First-principles data

Compound  Symmetry  Method  r2SCAN electron mean free path at 300 K [nm]
CaMoB4  P6/mmm  phonons alone in r2SCAN, at 300 K  11.4
YCuSi  P-6m2  phonons alone in r2SCAN, at 300 K  6.7
LuBe5  P6/mmm  phonons alone in r2SCAN, at 300 K  12.2
YPd₅Al₂  I4/mmm, #139  phonons alone in r2SCAN, at 300 K  26.7
CrB-type VB  Cmcm  phonons alone in r2SCAN, at 300 K  14.7
Pt3CdIn2  P6/mmm  phonons alone in r2SCAN, at 300 K  15.0
Sc₃HgO  Pm-3m, #221  phonons alone in r2SCAN, at 300 K  8.9
ZrCoAl5  P4/mmm  phonons alone in r2SCAN, at 300 K  17.3